Computed values

We ran HSE06-D3(BJ)//r2SCAN+rVV10 with a CCSD(T) cluster correction on the etch step (*O)2GeF2 + HF(g) + H2O(g) → (*O)GeF3 + *OH + H2O(g) (HF breaking the Ge-O back bond, with H2O as the proton's relay; once the site has reacted with 1 HF; Ge in place of the reacting Si atom) on (101)-oriented α-cristobalite SiO2 with 4.9 single surface silanol groups per square nanometer (periodic slab with a lateral area of 1.63 nm²) (remark: r2SCAN+rVV10 missed its lab check on barriers; the saddle may be that of another motion) and found that its activation barrier (from the adsorbed state) is 0.96 eV, its transition-state energy (relative to the separated reactants) is -0.34 eV, its reverse barrier (from an intermediate) is 0.51 eV and its overall barrier (largest rise from any state to a later one, desorption included) is 1.11 eV. When the etch step (*Ge)2(*GeH)Ge(OH) + HF(g) → (*Ge)2GeF(OH) + *GeH2 (HF breaking the Ge-Ge dimer bond) on Ge(100)-(2×1) fully covered by OH–Ge–Ge–H dimers, all oriented the same way within the row (Ge centre, initial d(Ge–O) = 1.80 Å, d(Ge–Ge) = 2.44, 2.45, 2.51 Å, breaking the bond initially 2.51 Å long, 1.28 nm² cell) is calculated with HSE06-D3(BJ)//r2SCAN+rVV10 with a ωB97M-V cluster correction (remark: r2SCAN+rVV10 missed its lab check on barriers), the activation barrier (from the adsorbed state) is 1.86 eV, the transition-state energy (relative to the separated reactants) is 1.14 eV and the reverse barrier is 1.72 eV. We ran r2SCAN+rVV10 on the etch step (*Si)2(*SiH)SiF + HF(g) + H2O(g) → (*Si)2SiF2 + *SiH2 + H2O(g) (HF breaking the Si-Si dimer bond, with H2O as the proton's relay; biaxially strained by +2%) on silicon (100) surface in the 2×1 reconstruction with one hydrogen atom at each end of every dimer (periodic slab with a lateral area of 1.23 nm²) (remark: this method missed its lab check on barriers; a higher saddle may lie on the way; the saddle covers only part of the step) and found that its activation barrier (from the adsorbed state) is 1.05 eV. We ran rev-vdW-DF2//r2SCAN+rVV10 on the reaction O-H* + O-InCl2* → (O)2InCl* + HCl (later ligand exchange; following O-H* + InCl3 → O-InCl2* + HCl; the grafted In is bonded to one O and one OH of the surface) on hydroxylated bixbyite In2O3(111) with 3.4×10¹⁴ cm⁻² bridging OH groups (1.78 nm² slab cell) (remark: r2SCAN+rVV10 missed its lab check on barriers) and found that its activation barrier is 2.14 eV, its reverse barrier (largest rise from a minimum to a saddle) is 0.11 eV and its overall barrier (largest rise from any state to a later one, desorption included) is 2.43 eV.